Simulation summary

| Formula | Symmetry | Case | Theory | Remark | Result |
|---|---|---|---|---|---|
| monoclinic Al4Te3Se3 | Cm | - | MACE-MPA-0 (machine-learned potential) | - | softest optical mode frequency at q = 0 (negative if unstable) 41.33 cm⁻¹ |
| hexagonal CdNi5 | P-62m | - | PBEsol | - | magnetic moment 0.4 μB per atom |
| rhombohedral Ga7NP3As3 | R3m | pressurized to 4.5 GPa | PBEsol | - | atomic volume 19 Å3/atom |
| monoclinic Ag3P11 | Cm | pressurized to 4.5 GPa | revTPSS | - | theoretical minimum direct band gap 1.136 eV |
| tetragonal Os4Ni5 | I4/mmm | - | r²SCAN | - | D_calc 15.97 g/cm3; mean distance to the closest neighbouring atom 2.553 Å; lattice parameter a 7.692 Å; cell parameter along the c axis 3.705 Å; mean distance between the nickel site and the 12 closest atoms 2.579 Å |
| rhombohedral ScGe3O6H3 | R3m | - | vdW-DF-cx | doubtful | harmonic average of the effective mass of holes over crystal directions 3.917 mₑ |
| BaSr2FeO5 | Immm | spins alternating (110) planes | SCAN+rVV10 | doubtful: it includes the strain energy of another functional's geometry | E − E_FM (reference started ferromagnetic) -55.91 meV per Fe atom |
| monoclinic MgAg2SiS2Se2 | C2 | - | LDA | - | atomic volume 22 Å3/atom |
| tetragonal MgMnCu4Zn2 | P4/mmm | - | r²SCAN | - | spectral reflectance at 589 nm 73.89 %; index of refraction n for 589 nm light 1.479; extinction coefficient k at 589 nm 4.064; index of refraction n for 193 nm light 0.917; extinction coefficient k at 193 nm 1.831 |
| AlB2-type WB2 | P6/mmm | - | PBEsol | - | c13 273.1 GPa; c33 418.9 GPa; c44 154.5 GPa; VRH Poisson's ratio 0.293; longitudinal wave velocity of the polycrystalline aggregate 6.542 km s⁻¹; shear sound speed (polycrystalline) 3.542 km s⁻¹ |
| AgNaTa2O6 | Amm2 | - | r2SCAN+rVV10 | - | atomic volume 12 Å3/atom |
| tetragonal Ca3GeO5 | I4/mcm | - | PBEsol | without LO-TO splitting | highest optical phonon frequency at Γ 825 cm⁻¹ |